Simulation summary

| Formula | Case | Functional | Remark | Result |
|---|---|---|---|---|
| elementary step NHNH* → 2NH* on the Ir(111) surface | - | harmonic transition-state theory on r2SCAN+rVV10//rev-vdW-DF2 | the same calculation in rev-vdW-DF2 missed its lab check on barriers | log10 of the rate constant of the forward reaction in s⁻¹ at 200 °C 2.2; log10 of the rate constant of the forward reaction in s⁻¹ at 300 °C 4.0; log10 of the rate constant of the forward reaction in s⁻¹ at 400 °C 5.4; log10 of the site-normalized backward rate constant in s⁻¹ at unit coverages, 300 °C -10.3; common logarithm of the reaction probability per molecule striking the surface from the gas at 300 °C 0.0 |
| the reaction Ni(CO)4* → Ni(CO)3* + CO* on Ni/Si-terminated NiSi(010) (axes b < a < c) | - | harmonic transition-state theory on rev-vdW-DF2 | this method missed its lab check on barriers; it probably has a faster way to split | log10 of the rate constant of the forward reaction in s⁻¹ at 200 °C 10.1; log10 of the rate constant of the forward reaction in s⁻¹ at 300 °C 10.6; log10 of the rate constant of the forward reaction in s⁻¹ at 400 °C 10.9; log10 of the site-normalized backward rate constant in s⁻¹ at unit coverages, 300 °C 2.6; common logarithm of the reaction probability per molecule striking the surface from the gas at 300 °C 0.0 |
| elementary step W(CO)<sub>2</sub>* + * → W(CO)* + CO* on W(110) | - | harmonic transition-state theory on rev-vdW-DF2 | this method missed its lab check on barriers | log10 of the rate constant of the forward reaction in s⁻¹ at 200 °C 0.8; log10 of the rate constant of the forward reaction in s⁻¹ at 300 °C 3.0; log10 of the rate constant of the forward reaction in s⁻¹ at 400 °C 4.5; log10 of the site-normalized backward rate constant in s⁻¹ at unit coverages, 300 °C 10.1 |
| surface reaction MoOCl<sub>4</sub>* + Si* → MoOCl<sub>3</sub>* + SiCl* on the Si-terminated Mo<sub>3</sub>Si(110) surface | - | harmonic transition-state theory on r2SCAN+rVV10//rev-vdW-DF2 | the same calculation in rev-vdW-DF2 missed its lab check on barriers | log₁₀(k<sub>1</sub>/s⁻¹), forward step, per site with θ = 1 for each adsorbed reactant, T = 200 °C 5.1; log₁₀(k<sub>1</sub>/s⁻¹), forward step, per site with θ = 1 for each adsorbed reactant, T = 300 °C 6.5; log₁₀(k<sub>1</sub>/s⁻¹), forward step, per site with θ = 1 for each adsorbed reactant, T = 400 °C 7.4; log10 of the site-normalized backward rate constant in s⁻¹ at unit coverages, 300 °C 3.2 |
| reaction SiCl2SiCl3* → SiCl3* + SiCl2* on Si-terminated tetragonal MoSi2(112) precovered with 7.3 N per nm² | in-plane cell area 1.24 nm² | harmonic transition-state theory on r2SCAN+rVV10//rev-vdW-DF2 | the same calculation in rev-vdW-DF2 missed its lab check on clean surfaces' barriers; the surface itself rearranges; the layer has a lower arrangement that the search missed; may include a further rebuilding of the surface; a lower path, on which other bonds change too, may exist | log10 of the rate constant of the forward reaction in s⁻¹ at 200 °C -2.3; log10 of the rate constant of the forward reaction in s⁻¹ at 300 °C 0.3; log10 of the rate constant of the forward reaction in s⁻¹ at 400 °C 2.1 |
| bond scission step MoONCl* → MoOCl* + N* on the Mo/N-terminated (001) facet of β-Mo<sub>2</sub>N | - | harmonic transition-state theory on optB88-vdW//rev-vdW-DF2 | the same calculation in rev-vdW-DF2 missed its lab check on barriers | log10 of the rate constant of the forward reaction in s⁻¹ at 200 °C 0.3; log10 of the rate constant of the forward reaction in s⁻¹ at 300 °C 2.5; log10 of the rate constant of the forward reaction in s⁻¹ at 400 °C 4.0; log10 of the site-normalized backward rate constant in s⁻¹ at unit coverages, 300 °C 0.6 |
| AlH(CH<sub>3</sub>)<sub>2</sub>Cl(a) → Al(CH<sub>3</sub>)<sub>2</sub>Cl(a) + H(a) on the Al-terminated (110) face of Al<sub>3</sub>Ti | - | harmonic transition-state theory on r2SCAN+rVV10//rev-vdW-DF2 | the same calculation in rev-vdW-DF2 missed its lab check on barriers; no saddle was found on the path | log10 of the rate constant of the forward reaction in s⁻¹ at 200 °C 10.9; log10 of the rate constant of the forward reaction in s⁻¹ at 300 °C 11.5; log10 of the rate constant of the forward reaction in s⁻¹ at 400 °C 11.9 |
| elementary step Ta(NH<sub>2</sub>)Br<sub>5</sub>* → Ta(NH<sub>2</sub>)Br<sub>4</sub>* + Br* on the N-terminated (10-11) surface of ε-phase TaN | - | harmonic transition-state theory on rev-vdW-DF2 | this method missed its lab check on barriers; no saddle, as the path falls straight to the products; a reactant or product has no intact minimum; further bonds break past the saddle | log10 of the rate constant of the forward reaction in s⁻¹ at 200 °C 12.3; log10 of the rate constant of the forward reaction in s⁻¹ at 300 °C 12.2; log10 of the rate constant of the forward reaction in s⁻¹ at 400 °C 12.2 |
| elementary step cyclo[C(CHCH<sub>2</sub>)CHCH(O)CHCHCH]* + O* -> cyclo[C(CCH<sub>2</sub>)CHCH(O)CHCHCH]* + OH* on the Mo(111) surface | - | harmonic transition-state theory on r2SCAN+rVV10//rev-vdW-DF2 | the same calculation in rev-vdW-DF2 missed its lab check on barriers | log₁₀(k<sub>1</sub>/s⁻¹), forward step, per site with θ = 1 for each adsorbed reactant, T = 200 °C 2.2; log₁₀(k<sub>1</sub>/s⁻¹), forward step, per site with θ = 1 for each adsorbed reactant, T = 300 °C 4.1; log₁₀(k<sub>1</sub>/s⁻¹), forward step, per site with θ = 1 for each adsorbed reactant, T = 400 °C 5.4; log10 of the site-normalized backward rate constant in s⁻¹ at unit coverages, 300 °C 10.7 |
| the reaction Ru(cyclo[C(CH(CH3)2)CHCHC(CH2)CHCH])* → Ru* + cyclo[C(CH(CH3)2)CHCHC(CH2)CHCH]* on Ru(0001) | - | harmonic transition-state theory on RPBE//rev-vdW-DF2 | - | log10 of the rate constant of the forward reaction in s⁻¹ at 200 °C 9.0; log10 of the rate constant of the forward reaction in s⁻¹ at 300 °C 9.7; log10 of the rate constant of the forward reaction in s⁻¹ at 400 °C 10.1; log10 of the site-normalized backward rate constant in s⁻¹ at unit coverages, 300 °C 6.9 |
| reaction Ti(N(CH3)2)(NH2)(Cp)* → Ti(N(CH3)2)Cp(NH)* + H* on N/Ti-terminated TiN(100) | - | harmonic transition-state theory on RPBE//rev-vdW-DF2 | - | log10 of the rate constant of the forward reaction in s⁻¹ at 200 °C 3.6; log10 of the rate constant of the forward reaction in s⁻¹ at 300 °C 5.2; log10 of the rate constant of the forward reaction in s⁻¹ at 400 °C 6.3; log10 of the site-normalized backward rate constant in s⁻¹ at unit coverages, 300 °C 6.2 |
| surface reaction RhH(PF<sub>3</sub>)_ads → Rh(PF<sub>3</sub>)_ads + H_ads on RhAl(110), Al/Rh termination | - | harmonic transition-state theory on optB88-vdW//rev-vdW-DF2 | the same calculation in rev-vdW-DF2 missed its lab check on barriers | log10 of the rate constant of the forward reaction in s⁻¹ at 200 °C 10.4; log10 of the rate constant of the forward reaction in s⁻¹ at 300 °C 10.9; log10 of the rate constant of the forward reaction in s⁻¹ at 400 °C 11.2; log10 of the site-normalized backward rate constant in s⁻¹ at unit coverages, 300 °C 12.8 |
| the reaction CH3C(CH)O* → CH3C(C)O* + H* on Si-terminated MnP-type RhSi(011) (axes b < a < c) | - | harmonic transition-state theory on rev-vdW-DF2 | this method missed its lab check on barriers | log10 of the rate constant of the forward reaction in s⁻¹ at 200 °C -0.4; log10 of the rate constant of the forward reaction in s⁻¹ at 300 °C 2.0; log10 of the rate constant of the forward reaction in s⁻¹ at 400 °C 3.7; log10 of the site-normalized backward rate constant in s⁻¹ at unit coverages, 300 °C 8.2 |
| Co(CO)<sub>2</sub>(NO)* dissociation into Co(CO)(NO)* and CO* on the Co/Si-terminated CoSi(100) surface | - | harmonic transition-state theory on RPBE//rev-vdW-DF2 | - | log10 of the rate constant of the forward reaction in s⁻¹ at 200 °C 12.1; log10 of the rate constant of the forward reaction in s⁻¹ at 300 °C 12.2; log10 of the rate constant of the forward reaction in s⁻¹ at 400 °C 12.3; log10 of the site-normalized backward rate constant in s⁻¹ at unit coverages, 300 °C 7.2 |
| AlH<sub>2</sub>(hfac)* → AlH<sub>2</sub>* + hfac* on the Rh(111) surface | hfac: hexafluoroacetylacetonate | harmonic transition-state theory on rev-vdW-DF2 | this method missed its lab check on barriers; only an estimate, as no saddle converged | log10 of the rate constant of the forward reaction in s⁻¹ at 200 °C 1.4; log10 of the rate constant of the forward reaction in s⁻¹ at 300 °C 3.4; log10 of the rate constant of the forward reaction in s⁻¹ at 400 °C 4.8; common logarithm of the reaction probability per molecule striking the surface from the gas at 300 °C 0.0 |
| Ta(CO)<sub>2</sub>(ads) → Ta(CO)(ads) + CO(ads) on TaSi<sub>2</sub>(10-12) with Si termination | - | harmonic transition-state theory on optB88-vdW//rev-vdW-DF2 | the same calculation in rev-vdW-DF2 missed its lab check on barriers; the barrier may be too low, as DFT didn't follow the whole path | log10 of the rate constant of the forward reaction in s⁻¹ at 200 °C 6.7; log10 of the rate constant of the forward reaction in s⁻¹ at 300 °C 7.7; log10 of the rate constant of the forward reaction in s⁻¹ at 400 °C 8.3 |